{"formula": "monoclinic KO3Cl", "sg": "P21/m", "case": "(010) surface, 5.6 Å film", "xc": "HSE06@PBE", "ionization potential [eV]": 7.98}
{"formula": "(110) SiTe₂ surface", "sg": "I4̄2d", "case": "6.7 Å thick film", "xc": "PBE0@PBE", "ionization potential [eV]": 5.85}
{"formula": "(0001) rhombohedral YOF surface", "case": "12.5 Å thick film", "xc": "DFT (PBE)", "ionization potential [eV]": 6.09}
{"formula": "BiSbSe₂Te", "sg": "R3̄m", "case": "nanosheet, 2 monolayers", "xc": "DFT (LDA)", "ionization potential [eV]": 5.45}
{"formula": "(112̄0) In₂AlAs₂Sb surface", "sg": "P3m1", "case": "8.6 Å thick film", "xc": "hybrid DFT (HSE06)", "ionization potential [eV]": 5.33}
{"formula": "(112̄0) Hg₅SSe₂Te₂ surface", "sg": "R3m", "case": "4.5 Å thick film", "xc": "DFT (PBE)", "ionization potential [eV]": 5.30}
{"formula": "MgCd₃ZnTe₅ (magnesium cadmium zinc telluride)", "sg": "R3m", "case": "(112̄0) slab, 6.8 Å thick film", "xc": "LAK", "ionization potential [eV]": 5.49}
{"formula": "Li2VAlO4", "case": "(100) film, about 10 Å thick (on the ordered crystal's own axes)", "xc": "DFT (PBEsol)", "ionization potential [eV]": 2.50}
{"formula": "CdZnTe₂ (cadmium zinc telluride)", "sg": "P3m1", "case": "(112̄0) slab, 6.8 Å thick film", "xc": "DFT (PBE)", "ionization potential [eV]": 5.46}
{"formula": "(112̄0) w-AlN surface", "case": "9.3 Å thick film", "experimental value": "AlN (P63mc): ionisation energy = 9.5 eV (air-exposed epitaxial film, unchanged after sputter and anneal, synchrotron ARUPS)", "xc": "PBE+D3", "ionization potential [eV]": 5.84}
{"formula": "LiI", "sg": "Fm-3m", "case": "(110) surface, 4.2 Å film", "experimental value": "LiI (Fm-3m): ionisation energy = 7.3 eV (photoemission threshold)", "xc": "DFT (LDA)", "ionization potential [eV]": 6.14}
{"formula": "CsI (cesium iodide)", "sg": "Fm3̄m", "case": "(001) slab, 15.3 Å thick film", "experimental value": "CsI (Pm-3m): ionisation energy = 6.45 eV (photoelectric threshold)", "xc": "DFT (PBE)", "ionization potential [eV]": 5.43}
{"formula": "InAlSb₂ (indium aluminum antimonide)", "sg": "R3m", "case": "(112̄0) slab, 11.2 Å thick film", "xc": "DFT (PBE)", "ionization potential [eV]": 4.54}
{"formula": "(100) LaSbO₄ surface", "sg": "Pbcn", "case": "8.1 Å thick film", "xc": "DFT (PBE)", "ionization potential [eV]": 6.67}
{"formula": "BiSb₃Se₃Te₃", "sg": "Cm", "case": "nanosheet, 2 monolayers", "xc": "PBE+D3", "remark": "doubtful", "ionization potential [eV]": 5.53}
{"formula": "alpha-Ga2O3", "sg": "R-3c", "case": "(0001) surface, 6.8 Å film", "xc": "HSE06@PBE", "ionization potential [eV]": 8.41}
{"formula": "In4GaP4As", "sg": "Cm", "case": "(010) surface, 4.1 Å film", "xc": "PBE+D3(BJ)", "ionization potential [eV]": 5.22}
{"formula": "(001) rutile MnF₂ surface", "case": "5.0 Å thick film", "xc": "WC", "remark": "not the ground state", "ionization potential [eV]": 4.54}
{"formula": "(110) BN surface", "sg": "F4̄3m", "case": "7.7 Å thick film", "xc": "DFT (PBEsol)", "ionization potential [eV]": 6.62}
{"formula": "In₂S₃ (indium sulfide)", "sg": "R3̄", "case": "(112̄0) slab, 12.9 Å thick film", "xc": "DFT (r2SCAN)", "ionization potential [eV]": 6.87}
{"formula": "diamond cubic Si", "sg": "Fd-3m", "case": "(001) surface, 13.6 Å film, hydrogen-capped", "xc": "DFT (LDA)", "ionization potential [eV]": 4.97}
{"formula": "MgZnO₂ (magnesium zinc oxide)", "sg": "P3m1", "case": "(112̄0) slab, 9.8 Å thick film", "xc": "PBE+D3(BJ)", "ionization potential [eV]": 5.68}
{"formula": "SiO₂", "case": "(0001)-oriented film, approx. thickness 13 Å, S instead of the outermost O", "xc": "DFT (PBEsol)", "ionization potential [eV]": 7.14}
{"formula": "BAs", "sg": "P-6m2", "case": "sheet, 4 layers", "xc": "HSE06@PBE", "remark": "doubtful", "ionization potential [eV]": 5.20}
{"formula": "Cs2O", "sg": "R-3m", "case": "(11-20) surface, 8.5 Å film", "xc": "DFT (r2SCAN)", "ionization potential [eV]": 1.92}
{"formula": "(100) GeSiN₂O surface", "sg": "P2₁", "case": "9.6 Å thick film", "xc": "PBE+D3(BJ)", "ionization potential [eV]": 6.71}
{"formula": "In₆Se₅S", "sg": "Cm", "case": "nanosheet, number of layers: 1", "xc": "RPBE", "remark": "doubtful", "ionization potential [eV]": 6.01}
{"formula": "GaSe (gallium selenide)", "case": "neutral vacant Se site in a sheet, 36-atom simulation cell, biaxially strained in-plane by +2%", "xc": "PW91", "ionization potential [eV]": 5.46}
{"formula": "GaTaO₄ (gallium tantalum oxide)", "sg": "Pmc2₁", "case": "(010) slab, 10.0 Å thick film", "xc": "DFT (PBE)", "ionization potential [eV]": 7.58}
{"formula": "Si₃H", "case": "nanosheet", "xc": "hybrid DFT (HSE06)", "ionization potential [eV]": 5.21}
{"formula": "(112̄0) In₄As₃Sb surface", "sg": "P3m1", "case": "11.1 Å thick film", "xc": "PBE+D3(BJ)", "ionization potential [eV]": 4.71}
{"formula": "SrCl₂ (strontium chloride)", "sg": "Pnnm", "case": "(010) slab, 13.3 Å thick film", "xc": "r2SCAN+D3(BJ)", "ionization potential [eV]": 7.87}